Calculated properties

GGA-PBEsol gives Pb2CuFeO3S (P4/nmm) a D(E) averaged from about 0.4 eV below to about 0.4 eV above EF of 0.475 states/eV per atom, a spin polarization near the Fermi level of -54.23 % and a largest local spin magnetic moment μ_spin of 3.357 μ_B. r2SCAN meta-GGA gives trigonal CrV₂WN₄ (P3m1, No. 156) (14% unlike-species pairs, P3m1 ordering) a D(E) averaged from about 0.4 eV below to about 0.4 eV above EF of 0.523 states/eV per atom and an E_rel (reference: P-6m2 ordering, 18% unlike pairs) of 4.989 meV atom⁻¹. HSE06 hybrid DFT gives monoclinic La₄Bi₃Te (P2/c, No. 13) a D(E) averaged from about 0.4 eV below to about 0.4 eV above EF of 0.279 states/eV per atom. r2SCAN+D3(BJ) gives hexagonal NbS₂ (P6₃/mmc, No. 194) a D(E) averaged from about 0.4 eV below to about 0.4 eV above EF of 0.573 states/eV per atom. rMS-RPBEl predicts that trigonal ScTi₃Bi₂P₂ (P3m1, No. 156) (26% unlike-species pairs, P3m1 ordering) (remark: doubtful: a label or description may not fit the structure that was computed) has a D(E) averaged from about 0.4 eV below to about 0.4 eV above EF of 0.598 states/eV per atom. TPSS gives Mg3AlB8 (P6/mmm) a D(E) averaged from about 0.4 eV below to about 0.4 eV above EF of 0.184 states/eV per atom. GGA-PBEsol gives Hf3O (P-31c) a D(E) averaged from about 0.4 eV below to about 0.4 eV above EF of 0.437 states/eV per atom. rev-vdW-DF2 gives monoclinic Bi₈TeSe₃P₂ (Pm, No. 6) a D(E) averaged from about 0.4 eV below to about 0.4 eV above EF of 0.447 states/eV per atom.